Calculated properties

| compound | symmetry | system | theory | remark | E_surf [J/m^2] |
|---|---|---|---|---|---|
| HfZrN2 | P4/mmm | (110) surface, 6.8 Å film | DFT-PBE | doubtful: it includes the strain energy of another functional's geometry | 1.3 |
| ThHg2 | P63/mmc, #194 | (11-20) facet, thickness t = 4.8 Å | PET-OMat-S (machine-learned potential) | - | 0.8 |